Calculated properties

| formula | symmetry | system | method | electron mass in HSE06, in the lightest direction [mₑ] | electron mass in HSE06, in the heaviest direction [mₑ] | assured density-of-states mass of the electrons in HSE06 [mₑ] | complexity factor of the electrons in HSE06 | assured complexity factor of the electrons in HSE06 | least vertical distance from the electrons' band to the next, near its edge, in HSE06 [eV] |
|---|---|---|---|---|---|---|---|---|---|
| BiNb3O9 | P21/m | carriers: electrons | HSE06 | 0.56 | 3.34 | 1.23 | 2 | 1.3 | 0.06 |
| Sr5Sn2As6 | Pbam | carriers: electrons | HSE06 | 0.12 | 0.23 | 0.16 | 0.9 | 0.9 | 0.34 |